Simulation summary

| formula | symmetry | system | functional | result |
|---|---|---|---|---|
| CoHfGe | Pnma, #62 | -1.2% (001) biaxial strain | PBEsol | strain-induced change in total energy 3.706 meV per atom; average of the two in-plane principal stresses (tension taken as positive) -3.242 GPa |
| PNO₂F₆ | C2/m, #12 | +2% (001) biaxial strain | rev-vdW-DF2 | strain-induced change in total energy -0.163 meV per atom; average of the two in-plane principal stresses (tension taken as positive) 0.644 GPa |
| PdCaPO₆ | P312, #149 | (0001)-plane biaxial strain: -3.6%, cell clamped out of plane | r2SCAN | strain-induced change in total energy 43.02 meV per atom; average of the two in-plane principal stresses (tension taken as positive) -18.13 GPa |
| Ag₃LaSb₂ | P3̄m1, #164 | applied [11̄00]–[112̄0] shear of +1.12% | SevenNet-l3i5 (machine-learned potential) | strain-induced change in total energy 0.115 meV per atom; shearing stress 0.138 GPa |
| Rb2Al2PbSn | P4mm | +6.75% shear strain between [110] and [001] | MACE-MPA-0 (machine-learned potential) | strain-induced change in total energy 4.526 meV per atom; shearing stress 0.644 GPa |
| Cr6InSi | Pm-3 | -2% biaxial strain in the (001) plane | PET-OMat-S (machine-learned potential) | strain-induced change in total energy 12.06 meV per atom; average of the two in-plane principal stresses (tension taken as positive) -8.040 GPa |
| L10 FeNi | P4/mmm | +2.4% uniaxial strain along [001] | PET-OMat-S (machine-learned potential) | strain-induced change in total energy 3.497 meV per atom; uniaxial stress (tension positive) 4.258 GPa |
| Pt3Al | Pm-3m | -1.6% biaxial strain in the (110) plane | MEAM (force field) | strain-induced change in total energy 8.251 meV per atom; average of the two in-plane principal stresses (tension taken as positive) -5.686 GPa |
| MnFeSn | Pnma | -3.6% biaxial strain in the (001) plane | MACE-MPA-0 (machine-learned potential) | strain-induced change in total energy 21.05 meV per atom; average of the two in-plane principal stresses (tension taken as positive) -4.664 GPa |
| PbTi2SnO6 | Amm2 | -1.5% uniaxial strain along [100] | PBEsol | strain-induced change in total energy 0.951 meV per atom; uniaxial stress (tension positive) -1.720 GPa |
| Cu3Au-type Cu₃Pd | - | uniaxial strain ε = +0.75% along [110] | EAM (force field) | strain-induced change in total energy 0.167 meV per atom; uniaxial stress (tension positive) 0.540 GPa |
| CsRbLa2O4 | P-6m2 | -3% uniaxial strain along [1-100] | SevenNet-l3i5 (machine-learned potential) | strain-induced change in total energy 6.687 meV per atom; uniaxial stress (tension positive) -3.387 GPa |
| scheelite-type LuVO4 | I41/a | +0.8% biaxial strain in the (001) plane | PBEsol | strain-induced change in total energy 1.181 meV per atom; average of the two in-plane principal stresses (tension taken as positive) 2.339 GPa |
| magnesium telluride | P4₂/mnm, #136 | under uniaxial strain of +1% in the [100] direction, other dimensions fixed | r²SCAN+SOC | strain-induced change in total energy 0.181 meV per atom; uniaxial stress (tension positive) 0.324 GPa |
| WTaN₂ | P6̄m2, #187 | -2.4% (0001) biaxial strain | PET-OMat-S (machine-learned potential) | strain-induced change in total energy 23.24 meV per atom; average of the two in-plane principal stresses (tension taken as positive) -14.61 GPa |
| RhYH₆ | R3̄m, #166 | uniaxial strain ε = -2% along [0001] | r2SCAN | strain-induced change in total energy 1.329 meV per atom; uniaxial stress (tension positive) -2.364 GPa |